Calculations on Si5H12 adsorbed on α-cristobalite SiO2(101) with 4.9 single silanols per nm² (coverage 0.61 per nm², intact) with RPBE-D3//r2SCAN+rVV10 (remark: the same calculation in r2SCAN+rVV10 missed its lab check) yield an adsorption energy (negative if bound) of -0.49 eV.
With RPBE + transition-state theory with a kT/h prefactor, we obtain for an O vacancy near the nitrided SiO2/4H-SiC interface (polar faces) (0.4 Å into the amorphous SiO2 from interface 1, the Si face, (0001), of 4H-SiC against nitrided SiO2, total charge 0, reaction: Si-Si + H2O → Si-OH + H-Si) (remark: one path at one site in one model; may include a change elsewhere in the stack; an end point may not be fully relaxed; not checked against measurements) a log10(k_forward [s⁻¹]), ZPE included, at 125 °C of -0.1, a log10(k_forward [s⁻¹]), ZPE included, at 400 °C of 5.4, a log10 of the ZPE-corrected reverse rate constant in s⁻¹ at 125 °C of -7.6 and a log10 of the ZPE-corrected reverse rate constant in s⁻¹ at 400 °C of 1.0.
Calculations on a silicon dangling bond back-bonded to three nitrogen atoms near the interface of Si3N4 on polar Al0.25Ga0.75N faces (1.0 Å into the amorphous Si3N4 from interface 2, the N face, (000-1), of Al0.25Ga0.75N against Si3N4, total charge 0, reaction: Si• + H2O → Si-OH + H) with r2SCAN+rVV10 (remark: one path at one site in one model; the released atom ends up bonded, not free; not checked against measurements) yield an ETS − EIS of 1.11 eV, an ETS − EFS of 0.79 eV and a reaction energy of 0.32 eV.
With transition-state theory on optB88-vdW//r2SCAN+rVV10, we obtain for tricarbonyl(trimethylenemethane)ruthenium adsorbed on a full inhibitor layer of trimethoxy(propyl)silane (bound by Si(nPr)(OMe)3 + H* → SiC5H13O2* + CH4O; 2.5 per nm²) on amorphous HfO2 with 6.7 OH per nm² (1.19 nm² cell, gas at 10 Pa) (remark: not checked against measurements; one patch of a glass that a learned potential made; with estimated vibrations) a log10 of the fractional coverage of physisorbed or chemisorbed intact molecules in equilibrium with the gas at 250 °C, not counting reactions of -8.0.
With transition-state theory on optB88-vdW//r2SCAN+rVV10, we obtain for the reaction MoOF5* + H2 → MoHOF4* + HF on amorphous Al2O3 with 7.2 OH per nm², carrying the product of MoF6 → MoF5* + F* (with one of the surface's O pulled off it and onto the Mo in the product's settled form, so that the unit has no bond to the surface) (at a gas pressure of 10 Pa, in a 1.11 nm² simulation cell) (remark: not checked against measurements; one patch of a glass that a learned potential made; the precursor's own reaction is doubtful; the slab has a lower form) a base-10 logarithm of the per-site net rate in s⁻¹ at 150 °C, assuming no competing reactions of -17.3, a base-10 logarithm of the per-site net rate in s⁻¹ at 250 °C, assuming no competing reactions of -13.5, a base-10 logarithm of the per-site net rate in s⁻¹ at 350 °C, assuming no competing reactions of -11.0 and a base-10 logarithm of the per-site net rate in s⁻¹ at 450 °C, assuming no competing reactions of -9.1.
Calculations on ZnEt2 adsorbed on a free sheet of graphene (coverage 0.77 per nm², intact) with r2SCAN+rVV10 yield a Q_Bader(adsorbate), net of 0.00 e and a work function change upon adsorption of 0.05 eV.
With HSE06 on r2SCAN+rVV10 geometries, we obtain for an SnS-type monolayer of SnS (at +1% biaxial strain, relaxed from a polar start) (remark: not checked against measurements) a valence-band maximum (VBM) at Γ vs. vacuum above the slab of -5.174 eV and a conduction band edge Ec at 0.80 of the Γ–Y distance from the zone center, relative to the vacuum level on the upper side of -2.893 eV.
With transition-state theory on r2SCAN+rVV10, we obtain for an isolated Cu adatom on W(110) with 25% Ta in the top layer (remark: not checked against measurements; the added element's arrangement is assumed) a hopping rate per path in the easiest direction at 25 °C of 7700 s⁻¹, a hopping rate per path in the easiest direction at 100 °C of 370000 s⁻¹, a hopping rate per path in the easiest direction at 250 °C of 3.1e+07 s⁻¹ and a hopping rate per path in the easiest direction at 400 °C of 3.5e+08 s⁻¹.
Calculations on interstitial O in a heterostructure of monoclinic HfO2(010) between TiN(001) electrodes carrying 3.7 extra O per square nanometre (2.0 Å from the outermost electrode layer at interface 2, areal density 9.4×10¹³ cm⁻²) with PBEsol (remark: one site in one model; not checked against measurements) yield a defect formation energy at the electrode Fermi level, referenced to O2 molecules of -2.12 eV.
With RPBE//rev-vdW-DF2, we obtain for AlH3(N(CH3)3) adsorbed on Al/Ni-terminated NiAl(110) precovered with 1.8 (Cp) per nm² (1.64 nm² cell) (remark: the same calculation in rev-vdW-DF2 missed its lab check on clean surfaces) an adsorption energy E_ads (negative = bound) of -0.79 eV.
Calculations on gaseous Se(NH2)(NEtMe) (name: amido(ethylmethylamido)selenium) with ωB97X-D3(BJ) yield a distance from the Se centre to the nearest ligand N atom of 1.821 Å, a longest Se–N distance from the central atom to a ligand of 1.843 Å and a bond angle ∠(N–Se–N) of 101 °.
Calculations on an O atom (neighbours In at 2.10 Å (which has 6 O), In at 2.12 Å (4 O), In at 2.18 Å (6 O); 3.3 Å from the defect) at an O vacancy (charge +1; the missing O was bonded to 2 In and 2 Zn; nearest metals Zn at 1.9 Å, In at 2.0 Å, In at 2.1 Å, Zn at 2.3 Å and Zn at 3.1 Å) in amorphous In-Zn oxide (In:Zn = 1:1) with LAK on r2SCAN geometries (remark: not checked against measurements; a learned potential made the glass; it may ionize in a larger cell; this form is never the stable one in HSE06) yield a ¹⁷O Fermi contact term of -35.5 MHz, a ¹⁷O hyperfine principal value (smallest in magnitude) of -26.1 MHz, an intermediate-magnitude principal value of the ¹⁷O hyperfine tensor of -26.2 MHz and a ¹⁷O hyperfine coupling Azz (largest-magnitude principal value) of -54.3 MHz.
Calculations on Cl on O's site in amorphous In-Ga-Zn oxide (In:Ga:Zn = 3:1:1) (at an O site originally bonded to In at 2.06 Å, In at 2.06 Å, In at 2.17 Å) with HSE06 (remark: a learned potential made the glass; not checked against measurements; one site in one model; includes a lasting rearrangement of the glass) yield an E_CBM - E(+/−) of -0.62 eV.
With harmonic transition-state theory on optB88-vdW//rev-vdW-DF2, we obtain for *Ti(CH3)(NH3)Cl3 → *Ti(CH3)(NH2)Cl3 + *H on the N/Ti-terminated TiN(100) facet (remark: the same calculation in rev-vdW-DF2 missed its lab check on barriers) a log10 kf(200 °C) in s⁻¹ of -1.4, a log10 kf(300 °C) in s⁻¹ of 1.0, a log10 kf(400 °C) in s⁻¹ of 2.7 and a log₁₀(k_−1/s⁻¹), reverse step, per site with θ = 1 for each reacting adsorbate, T = 300 °C of 3.4.
With LDA, we obtain for Ba-doped SrTiO3 perovskite (1 Ba replacing Sr per 4 f.u.) (epitaxial (001) film, misfit strain +2%, Pm symmetry, a ≤ b in pseudocubic notation) (remark: not checked against measurements; functionals give different space groups; for one orientation of the dopants; omits the quantum motion that keeps real SrTiO3 non-polar; includes local shifts around the defects) a site-averaged Ti polar displacement δa of 0.114 Å, a mean Ti polar displacement along the b axis of 0.113 Å and a mean Ti polar displacement ⟨uc⟩ of 0.000 Å.
With r2SCAN, we obtain for substitutional Al on the Pd site in amorphous Pd80Si20 (mean value over the sites sampled) (remark: a learned potential made the glass) a Bader partial charge of aluminum of 1.97 e, a V_Bader(Al) of 6.1 Å^3, an on-site magnetic moment of Al of 0.0 Bohr magnetons and a shortest interatomic distance from Al of 2.51 Å.
With r2SCAN, we obtain for cleavage through a sheet of interstitial H in the (111) plane of Si (Fd-3m) (1.95 H per nm² or 1 per 4 primitive cells of the plane, neutral cell, cut between atomic planes 2.36 Å apart, with H on the relaxed surface after cleaving) (remark: may be of another magnetic state) a partial charge on hydrogen from Bader analysis of -0.63 e, a d_min(H-Si) of 1.491 Å, a height h_H above the highest host surface atom of 1.49 Å and an atomic magnetic moment of hydrogen of 0.00 Bohr magnetons.
With HSE06, we obtain for an interstitial hydrogen atom neighboring a substitutional silicon impurity at the lanthanum site in hexagonal La2O3 (P-3m1) (global-minimum configuration found for each charge state) (remark: not checked against measurements) a lowest principal value of the elastic dipole tensor for q = +2, EF = E_VBM (positive = expansive) of -8.9 eV, an elastic dipole tensor, middle principal component, q = +2, EF at VBM, positive if the defect expands the lattice of -5.7 eV and a highest principal component of the elastic dipole tensor, P_max (charge state +2, Fermi level at the valence band maximum, positive for expansion of the host) of 7.7 eV.
Calculations on the attack of H2SO4(aq) that breaks the Si–N bond of Si(NHSiH3)3-NH2 (a cluster representing silicon nitride) (with 3 extra water molecules treated explicitly, 1 mol L⁻¹ preassembled etchant, via an associative pathway) with r2SCAN-D4/SMD//B3LYP-D4 (remark: this method missed its lab check; the change with temperature is unreliable; ωB97M-V's Si-N barriers are far below those from measured etch rates) yield a log10(k_Eyring/s⁻¹) per bond at 80 °C with 1 mol/L pre-associated etchant of 9.0 and a log10(k_Eyring/s⁻¹) per bond at 160 °C with 1 mol/L pre-associated etchant of 9.3.
Calculations on the dissociation step *CH3CH2C(O)CCCHCHC → *CH3CH2C(C)O + *CCHCHC on the (321) facet of Mo with RPBE//rev-vdW-DF2 yield a forward barrier Ea,fwd, referenced to the adsorbed reactant of 1.04 eV.
With PBEsol on HSE06 geometries, we obtain for N on Ga's site in wurtzite GaN (P63mc) (charge +3, spin 1/2, about Cs symmetry, nucleus: Ga with 4 N at 1.94 to 1.96 Å, 4.73 Å from the atom with the most spin, mean of 2 alike) (remark: the sign means little, as η is near 1) a ⁶⁹Ga quadrupolar coupling constant CQ of -3.91 MHz.
With r2SCAN, we obtain for a substitutional cobalt impurity at the gallium site in InGaZnO4 (P2/m) (ordered cations, spin moment of 3 μB in the +1 charge state and 4 μB in the 0 charge state) (remark: the spin is unsure; this method missed its lab check) an E(+/0) - E_VBM of 0.25 eV and an E_CBM - E(+/0) of 1.54 eV.
With LAK on r2SCAN geometries, we obtain for R3m-phase InGaZnO4 doped on the Ga site at Ge/(Ge + Ga) = 25 at.% (3.1×10²¹ Ge atoms/cm³) (ordered uncharged dopants in a crystal with separate gallium and zinc layers, r2SCAN-optimized lattice of the undoped material, spin-orbit effects ignored) (remark: not checked against measurements) a free-electron count per dopant of 1.
Calculations on a substitutional antimony impurity at the aluminum site in zinc-blende AlAs (F-43m) (net charge +2 e) with PBEsol (remark: from a small supercell, whose images affect the defect strongly) yield an isotropic on-site force constant of Sb of 10.8 eV/Å².
With scalar-relativistic CCSD(T), we obtain for a pair of neutral He and Ni atoms in vacuum (lowest electronic state found, relative to the separated-atom limit) (remark: not checked against measurements) an interaction potential at an internuclear distance of 0.05 Å of 11066.2 eV, an interaction potential at an internuclear distance of 0.07 Å of 6963.5 eV, an interaction potential at an internuclear distance of 0.1 Å of 4096.4 eV, an interaction potential at an internuclear distance of 0.125 Å of 2874.4 eV, an interaction potential at an internuclear distance of 0.15 Å of 2114.5 eV and an interaction potential at an internuclear distance of 0.2 Å of 1234.8 eV.
Calculations on polar orthorhombic ZrO2 whose cation sites are 12.5% Gd and 6.25% Ge, with 3.12% of the O sites vacant to compensate (stress-free, one Zr26Gd4Ge2O62 SQS, monodomain, 1 = long axis, 3 = polarization direction with fluorite as the nonpolar reference) with LDA (remark: not checked against measurements; the polar phase is strongly distorted) yield a stiffness tensor element c44 of 61 GPa, a stiffness tensor element c55 of 60 GPa and a stiffness tensor element c66 of 80 GPa.
With harmonic transition-state theory on rev-vdW-DF2, we obtain for the reaction AlCpCl2* → AlCl2* + (Cp)* on Al-terminated Al3Ti(110) (remark: this method missed its lab check on barriers; the saddle has no imaginary mode on a rigid slab) a log10 kf(200 °C) in s⁻¹ of 7.4, a log10 kf(300 °C) in s⁻¹ of 8.4, a log10 kf(400 °C) in s⁻¹ of 9.1, a log₁₀(k_−1/s⁻¹), reverse step, per site with θ = 1 for each reacting adsorbate, T = 300 °C of 9.5 and a log10 γ at 300 °C, γ = reaction probability per gas-surface collision of 0.0.
With transition-state theory on HSE06-D3(BJ)//r2SCAN+rVV10, we obtain for MoO2Cl2 adsorbed on a full inhibitor layer of CF3C2H4SH (bound by CF3C2H4SH + NH2* → C3H4SF3* + NH3; 3.4 per nm²), less one molecule per cell, on amorphous Si3N4 with 4.3 NH2 and 4.3 NH per nm² (1.16 nm² cell) (remark: not checked against measurements; one patch of a glass that a learned potential made; the reference layer relaxed to a lower form; the slab has a lower form; with estimated vibrations) a kB T² d ln k_des/dT for molecular desorption at 400 °C of 0.92 eV, a log10[k_des,mol (s⁻¹)] at 250 °C of 9.3, a log10[k_des,mol (s⁻¹)] at 400 °C of 11.3 and a log10[k_des,mol (s⁻¹)] at 550 °C of 12.5.
Calculations on a Zn atom (bonded to 4 O at 1.91 to 2.05 Å) in amorphous oxide with a metal composition of In:Ga:Zn = 3:1:2 (sample 4, generated by quenching, no defect introduced) with HSE06 on r2SCAN geometries (remark: such values missed their lab check; a learned potential made the glass) yield a QCC C_Q for Zn-67 of -18.8 MHz.
With r2SCAN ΔSCF on HSE06 geometries, we obtain for a Si atom (bonded to 4 N at 1.72 to 1.75 Å; 3.4 Å into the amorphous Si3N4 from the interface) in a stack of Si3N4/Si(001) (remark: atoms' shifts narrowly missed their lab check; one small model of the interface; the frozen core made Si's shifts 12% too large in test molecules; includes this model's interface dipole) a Si 2p BE shift (reference: mean Si⁰ peak position inside the Si layer) of 2.62 eV.
With HSE06 on r2SCAN geometries, we obtain for an In atom (bonded to 5 O at 2.14 to 2.18 Å) in a-InGaO (In:Ga = 3:1) (sample 1, generated by quenching, no defect introduced) (remark: such values missed their lab check, which had only other elements; a learned potential made the glass) a C_Q (e²qQ/h) of ¹¹⁵In of 240 MHz.
Calculations on a Ru atom (in C7H5O2Ru; bonded to 7 C, and to 2 Ru of the surface) of reacted RuCpEt(CO)2 (split into C7H5O2Ru (on Ru) and C2H5 (on Ru)) on 0.25 ML O(hcp)/Ru(0001)-(2×2) (surface concentration Γ = 0.99 nm⁻²) with r2SCAN ΔSCF on r2SCAN+rVV10 geometries (remark: its lab check passed, but had no case like this; other products may be lower; less sure for a transition metal in a compound) yield a Ru 3d5/2 BE (vs. EF, one-point calibration to experiment) of 280.40 eV, an EB(Ru 3d5/2) − EB(substrate Ru 3d5/2) of 0.40 eV, an initial-state contribution to the Ru 3d5/2 core-level shift relative to the substrate peak of -0.01 eV and a core-hole screening contribution to the Ru 3d5/2 BE shift relative to the substrate signal of 0.41 eV.